First-principles data

| Crystal | Symmetry | Case | Functional | Remark | Result |
|---|---|---|---|---|---|
| polar orthorhombic zirconium(IV) oxide | - | Li<sub>i</sub> | DD-RSH-CAM | this charge state isn't settled | nearest-neighbour Li–O distance, charge state -1 1.82 Å |
| ZnInGaO<sub>4</sub> (IGZO) | R3m | Li<sub>In</sub> | HSE06 | this charge state isn't settled | nearest-neighbour Li–O distance, charge state -2 2.21 Å; Δr(Li) from the lattice site, q = -2 0.06 Å |
| sinoite (disilicon dinitride oxide) | - | Li<sub>Si</sub> | HSE06 | - | nearest-neighbour Li–O distance, charge state -2 1.73 Å; Δr(Li) from the lattice site, q = -2 0.20 Å; nearest-neighbour Li–O distance, charge state -3 1.78 Å; Δr(Li) from the lattice site, q = -3 0.12 Å |
| bixbyite diindium trioxide | - | Li<sub>In</sub>, on the 24d site with 6 O neighbours at a mean 2.19 Å | HSE06 | this charge state isn't settled | nearest-neighbour Li–O distance, charge state -2 2.11 Å; Δr(Li) from the lattice site, q = -2 0.09 Å |
| t-hafnium(IV) oxide | - | Li<sub>i</sub> | r2SCAN | this charge state isn't settled | nearest-neighbour Li–O distance, charge state -1 1.79 Å |